crystal & system & functional & remark & result \\
\hline
H2O2 adsorbed on 4H-SiC(0001), with one OH on each top Si atom & coverage 1.02 per nm², intact & ωB97M-V//r²SCAN+rVV10 & not checked against measurements; an idealized termination & adsorption energy E_ads (negative = exothermic) -0.48 eV \\
BCl3 adsorbed on bare GaAs(110) & coverage 0.74 per nm², intact & HSE06-D3//r²SCAN+rVV10 & the same calculation in r2SCAN+rVV10 missed its lab check & adsorption energy E_ads (negative = exothermic) -1.29 eV \\
HfCl4 adsorbed on H-terminated Ge(111), with one H on each top Ge atom & undissociated, 0.80 molecules/nm² & HSE06-D3//r²SCAN+rVV10 & not checked against measurements & adsorption energy E_ads (negative = exothermic) -0.65 eV \\
AlMe2Cl adsorbed on the bare Pt(111) surface & undissociated, 0.94 molecules/nm² & r²SCAN+rVV10 & this method missed its lab check; partly dissociated, with a bond stretched by over 18%; counts from the monomer, though the vapour can be largely dimers & adsorption energy E_ads (negative = exothermic) -2.72 eV \\
HfBr4 adsorbed on β-Si3N4(0001) with 6.0 NH2 and 6.0 NH per nm² & coverage 0.67 per nm², intact & HSE06-D3//r²SCAN+rVV10 & not checked against measurements & adsorption energy E_ads (negative = exothermic) -1.64 eV \\
acetylacetone (enol) adsorbed on bare α-Al2O3(0001) & undissociated, 0.73 molecules/nm² & rev-vdW-DF2//r²SCAN+rVV10 & at best metastable, as a reacted form is lower in r2SCAN+rVV10 & adsorption energy E_ads (negative = exothermic) -1.85 eV \\
atomic I adsorbed on Si-terminated C49-TiSi2(021) (axes a < c < b) & - & r²SCAN+rVV10//rev-vdW-DF2 & the same calculation in rev-vdW-DF2 missed its lab check & E_ads (negative if bound) -2.89 eV; ΔE_form (ref. HI(g) and H2(g)) -1.79 eV \\
HF adsorbed on Co(0001), with a full layer of H in fcc hollows & coverage 1.19 per nm², intact & r²SCAN+rVV10 & not checked against measurements & adsorption energy E_ads (negative = exothermic) -0.15 eV \\
C2H6/m-ZrO2(-111) (clean surface) & undissociated, 0.75 molecules/nm² & HSE06-D3//r²SCAN+rVV10 & - & adsorption energy E_ads (negative = exothermic) -0.45 eV \\
GeH4 adsorbed on α-cristobalite SiO2(101) with 2.4 –OSi(CH3)3 and 2.4 –OH per nm² & undissociated, 0.61 molecules/nm² & HSE06-D3//r²SCAN+rVV10 & not checked against measurements; one of several forms of this termination & adsorption energy E_ads (negative = exothermic) -0.36 eV \\
Ru(acac)3 on an unpassivated Cu(111) surface & undissociated, 0.67 molecules/nm² & vdW-DF2 & the same calculation in r2SCAN+rVV10 missed its lab check & adsorption energy E_ads (negative = exothermic) -0.08 eV \\
adsorbed NH3 on an unsupported WS2 monolayer & undissociated, 0.72 molecules/nm² & r²SCAN+rVV10 & not checked against measurements & adsorption energy E_ads (negative = exothermic) -0.16 eV \\
HCOOH on unpassivated Cu2O(111) & undissociated, 0.81 molecules/nm² & rev-vdW-DF2//r²SCAN+rVV10 & partly dissociated, with a bond stretched by over 18% & adsorption energy E_ads (negative = exothermic) -1.39 eV \\
SiCl4 adsorbed on Mo(321) & - & RPBE//rev-vdW-DF2 & the same calculation in rev-vdW-DF2 missed its lab check; some starts fell apart, so it may be short-lived & E_ads (negative if bound) 0.21 eV; formation energy E_f with respect to gaseous HCl, SiH4 and H2 -2.54 eV \\
atomic N adsorbed on bare Rh(111) & coverage 1.01 per nm² & RPBE & the same calculation in r2SCAN+rVV10 missed its lab check & adsorption energy E_ads (negative = exothermic) -5.19 eV; E_ad referenced to 0.5 N2 -0.12 eV \\
SiMe3(NHSiMe3) adsorbed on W(110), with half a layer of O in threefold hollows (2×1) & undissociated, 0.88 molecules/nm² & vdW-DF2 & not checked against measurements & adsorption energy E_ads (negative = exothermic) -0.69 eV \\
SiMe2Cl2 adsorbed on bare Si(100), with buckled dimers (p(2×2)) & coverage 0.85 per nm², intact & ωB97M-V//r²SCAN+rVV10 & the same calculation in r2SCAN+rVV10 missed its lab check; at best metastable, as a reacted form is lower in r2SCAN+rVV10 & adsorption energy E_ads (negative = exothermic) -0.75 eV \\
EtCOOH adsorbed on Si0.5Ge0.5(100)-(2×1), with one H on each dimer atom & undissociated, 0.82 molecules/nm² & rev-vdW-DF2//r²SCAN+rVV10 & not checked against measurements; one random arrangement of the alloy; at best metastable, as a reacted form is lower in r2SCAN+rVV10 & adsorption energy E_ads (negative = exothermic) -0.32 eV \\
HCl adsorbed on bare amorphous InGaZnO4 & coverage 0.86 per nm², intact & RPBE-D3//r²SCAN+rVV10 & not checked against measurements; one small patch, and a learned potential made the glass; at best metastable, as a reacted form is lower in r2SCAN+rVV10 & adsorption energy E_ads (negative = exothermic) -0.35 eV \\
TiI4 on unpassivated NiAl(110) & undissociated, 1.08 molecules/nm² & vdW-DF2 & the same calculation in r2SCAN+rVV10 missed its lab check; at best metastable, as a reacted form is lower in r2SCAN+rVV10 & adsorption energy E_ads (negative = exothermic) -0.74 eV \\
CoCp(CO)2 adsorbed on hydroxylated bixbyite Y2O3(111), with 3.1 bridging OH per nm² & coverage 0.52 per nm², intact & ωB97M-V//r²SCAN+rVV10 & not checked against measurements; a bond of the surface opens & adsorption energy E_ads (negative = exothermic) -1.61 eV \\
NH3/F-covered AlN(0001), 3 F per 4 top Al & undissociated, 1.00 molecules/nm² & HSE06-D3//r²SCAN+rVV10 & not checked against measurements; the slab has an unscreened polarization field; a bond of the surface opens & adsorption energy E_ads (negative = exothermic) -2.85 eV \\
CH3F on the Al-terminated (001) surface of θ-phase CuAl2 & - & rev-vdW-DF2 & this method missed its lab check & E_ads (negative if bound) -0.24 eV; formation energy E_f with respect to gaseous CH4, HF and H2 0.88 eV \\
surface-bound TaI3 on silicon-terminated TaSi2(10-12) & - & RPBE//rev-vdW-DF2 & the same calculation in rev-vdW-DF2 missed its lab check; the surface itself rearranges & E_ads (negative if bound) -3.50 eV; formation energy, ΔE_form, using solid Ta, HI gas and H2 gas as references -3.50 eV \\
Ru(CO)4 adsorbed on Ru/Si-terminated CsCl-type RuSi(110) precovered with 10.3 H per nm² & lateral cell area: 0.97 nm² & optB88-vdW//rev-vdW-DF2 & the same calculation in rev-vdW-DF2 missed its lab check on clean surfaces; the layer rearranges into a higher form than its reference, and a lower one may exist; it may split as it lands & E_ads (negative if bound) -2.80 eV; coverage-induced change in adsorption energy from the clean surface (positive if weaker) 0.44 eV \\
(benzene)(1,3-cyclohexadiene)ruthenium adsorbed on bare θ-TaN(0001), ending in Ta & undissociated, 1.12 molecules/nm² & r²SCAN+rVV10 & this method missed its lab check; the program warned about an electronic state; partly dissociated, with a bond stretched by over 18%; the surface is metastable, as it has a lower form & adsorption energy E_ads (negative = exothermic) -5.63 eV \\
atomic I adsorbed on Si-terminated CoSi2(111) precovered with 16.1 Si per nm² & 1.12 nm² cell & r²SCAN+rVV10//rev-vdW-DF2 & the same calculation in rev-vdW-DF2 missed its lab check on clean surfaces & E_ads (negative if bound) -2.65 eV; coverage-induced change in adsorption energy from the clean surface (positive if weaker) -0.01 eV \\
SiH4 adsorbed on fluorinated rutile SnO2(110), with 4.7 terminal F and 4.7 bridging F per nm² & coverage 0.78 per nm², intact & HSE06-D3//r²SCAN+rVV10 & not checked against measurements; depends on the slab's thickness; at best metastable, as a reacted form is lower in r2SCAN+rVV10 & adsorption energy E_ads (negative = exothermic) -0.26 eV \\
H2O adsorbed on GaN(0001), with OH on three in four of the top Ga atoms and H2O on the rest & coverage 0.95 per nm², intact & RPA@PBEsol//r²SCAN+rVV10 & not checked against measurements; the slab has an unscreened polarization field; the surface is metastable, as it has a lower form; a bond of the surface opens & adsorption energy E_ads (negative = exothermic) -0.54 eV \\
MoOI4 adsorbed on Si-terminated t-MoSi2(112) & - & optB88-vdW//rev-vdW-DF2 & the same calculation in rev-vdW-DF2 missed its lab check; the surface itself rearranges; some starts fell apart, so it may be short-lived & E_ads (negative if bound) -4.14 eV; reaction energy to form it from solid molybdenum and gaseous HI, H2O and H2 -5.47 eV \\
Al(CH3)3 adsorbate on the Al/Sc-terminated Al3Sc(111) facet & - & r²SCAN+rVV10//rev-vdW-DF2 & the same calculation in rev-vdW-DF2 missed its lab check & E_ads (negative if bound) -1.15 eV; formation energy, ΔE_form, using solid Al, CH4 gas and H2 gas as references 1.02 eV \\
SiF2 adsorbate on a Ni/Si-terminated NiSi(010) slab (bulk axes b < a < c) & - & optB88-vdW//rev-vdW-DF2 & the same calculation in rev-vdW-DF2 missed its lab check; some starts fell apart, so it may be short-lived & E_ads (negative if bound) -2.15 eV; formation energy E_f with respect to gaseous HF, SiH4 and H2 -3.34 eV \\